First-principles data

| formula | symmetry | method | refractive index n along [100] at λ = 589 nm | refractive index along the b axis at 589 nm | real part of the refractive index for E ∥ c at 589 nm |
|---|---|---|---|---|---|
| BaCuScSe$_3$ | Cmcm | r2SCAN shifted to the HSE06 gap | 3.02 | 2.90 | 3.11 |